An O atom (bonded to 2 In and 1 Ga; 3.84 Å from the defect) at an O vacancy holding one H (charge -1; as H on metal; the missing O was bonded to 1 In, 1 Ga and 1 Zn; nearest metals Zn at 1.6 Å, Ga at 2.1 Å, In at 2.7 Å, In at 3.6 Å and In at 3.7 Å) in underdense amorphous InGaZnO₄ of density 5.24 g/cm³ was studied in r²SCAN (remark: not checked against measurements; a learned potential made the glass; metals trap two of the electrons, and in HSE06 such forms are almost never as stable as charge +1; includes a lasting rearrangement of the glass; without the cell's charged background, about 0.2 eV higher per unit of positive charge; with the core hole its sign may differ), where its O 1s BE shift (initial state only) vs. mean O BE of the defect-free film equals -0.30 eV and its O 1s binding energy shift without final-state effects, relative to the same atom in the absence of the defect equals 0.14 eV.